Computed values

At the rev-vdW-DF2 level, the reaction Ta((CH3)3CN)(N(CH3)2)2(NH3)* → Ta((CH3)3CN)(N(CH3)2)2* + NH3* on N-terminated ε-TaN(10-11) shows a Ta-N bond length in the transition state (breaking bond) of 2.87 Å, a modulus of the imaginary harmonic frequency of the transition structure on a rigid slab of 64 1/cm, a q_Bader(ads) at the TS of -0.20 e and a change in forward activation energy on including zero-point energy of -0.12 eV.